Calculated properties

Formula, Symmetry, Theory, Remark, PtSn2–PdSn2 mixing energy (Fm-3m endmembers as reference) [meV/atom]
PdPt3Sn8, Pm-3m, LAK, doubtful: it includes the strain energy of another functional's geometry, 5.448